Calculated properties

| Crystal | Space group | Case | Method | Remark | Result |
|---|---|---|---|---|---|
| the aqueous cleavage of the Sc-O bond of Sc(OH)2(H2O)-OSc(OH)2(H2O) (a cluster model of Sc2O3) by H3PO4 | - | 3 further explicit waters, etchant at 1 mol/L, a path on which the metal first binds the new group | r²SCAN-D4/SMD//B3LYP-D4 | this method missed its lab check; the metal has fewer neighbors than in many solids, so may react far more easily than its film; the metal may hold too few waters; ωB97M-V's barriers on metals are below measured ones; forms with a further bridge, which can be much lower, were left out | Gibbs energy of activation at 25 °C taken as the largest increase from the reactants or any preceding minimum on or off the reaction path 43.0 kJ mol⁻¹; log10 of the Eyring rate constant per bond (s⁻¹) at 25 °C and 1 M etchant 5.3 |
| amorphous In-Zn-O with In:Zn = 1:1 | - | O atom (bonded to 2 In and 3 Zn; to 2 In and 2 Zn without the defect; 2.80 Å from the defect) at an O vacancy holding two H (charge 0; as two H on metals; the missing O was bonded to 2 In and 2 Zn; nearest metals Zn at 2.0 Å, In at 2.1 Å, Zn at 2.5 Å, In at 2.7 Å and In at 3.4 Å) | r2SCAN | not checked against measurements; a learned potential made the glass; the structure isn't a minimum in HSE06; with the core hole its sign may differ | initial-state oxygen 1s core-electron binding energy minus its mean value in the film without defects 0.26 eV; defect-induced initial-state shift in the O 1s binding energy of the same atom 0.04 eV |
| monoclinic zirconia | P2_1/c | Zr-site Si, charge-neutral defect, Si displaced from the lattice site after relaxation | r²SCAN + T-matrix | not checked against measurements; the host's anharmonic force constants fit less well than usual | ν_res, lowest resonant scattering frequency of phonons, sharp or broad, from phase shifts 7.5 THz |
| gas-phase proton-transfer reaction MoO(NH2)Cl3 + NH3 → MoO(NH2)2Cl2 + HCl | - | - | collision-limit rate theory on CCSD(T)//ωB97X-D3(BJ) | the same calculation in ωB97M-V missed its lab check on rates; no saddle was found, and the real rate may be far lower; a second search found a slower path, over a saddle | upper-bound log₁₀[k_∞(100 °C)/(cm³ molec⁻¹ s⁻¹)] -12.2; upper-bound log₁₀[k_∞(200 °C)/(cm³ molec⁻¹ s⁻¹)] -11.7; upper-bound log₁₀[k_∞(300 °C)/(cm³ molec⁻¹ s⁻¹)] -11.4; upper-bound log₁₀[k_∞(400 °C)/(cm³ molec⁻¹ s⁻¹)] -11.1 |
| surface reaction CH3CH(CH3)OH(ads) → CH3C(CH3)OH(ads) + H(ads) on Ir(111) precovered with 1.9 ethylcyclopentadienyl groups per nm² | - | slab area 1.61 × 10⁻¹⁴ cm² per cell | r²SCAN+rVV10//rev-vdW-DF2 | the same calculation in rev-vdW-DF2 missed its lab check on clean surfaces' barriers | E_TS − E_IS, with the adsorbed reactant as initial state 0.82 eV |
| wurtzite zinc oxide | - | O-site S next to a missing Zn atom, minimum-energy configuration at every charge state | DD-r²SCAN | not checked against measurements | min eig(P_ij), elastic dipole tensor, q = -2, E_F − E_VBM = 0 (positive for expansion) 6.0 eV; elastic dipole tensor, middle principal component, q = -2, E_F at VBM, positive if the defect expands the lattice 7.2 eV; highest elastic dipole principal value for the defect with charge -2, Fermi level at the top of the valence band (expansion positive) 7.9 eV |
| amorphous-phase In2O3 | - | In atom (bonded to 4 O and 1 H; to 5 O without the defect; 2.13 Å from the defect) at two interstitial H from a split H2 (charge 0; as one H on metal and a hydroxyl; the metals nearest to either H are In at 1.9 Å, In at 2.1 Å, In at 2.6 Å, In at 2.6 Å and In at 3.1 Å) | r2SCAN | not checked against measurements; a learned potential made the glass; includes a lasting rearrangement of the glass; with the core hole its sign may differ | initial-state indium 1s core-electron binding energy minus its mean value in the film without defects 0.24 eV; defect-induced initial-state shift in the In 1s binding energy of the same atom 0.12 eV |
| [Rh(H2O)6]³⁺(aq) + C2H3N3(aq) ⇌ [Rh(C2H3N3)(H2O)5]³⁺(aq) + H2O | - | ligand, in any protonation state: 1,2,4-triazole | LC-ωPBE-D3(BJ)/SMD//B3LYP-D4 with no outer waters | the same calculation in ωB97M-V/SMD missed its lab check; the method's mean absolute error on like measurements is 10.4 log units | decadic logarithm of the complexation constant at 25 °C 11.9 |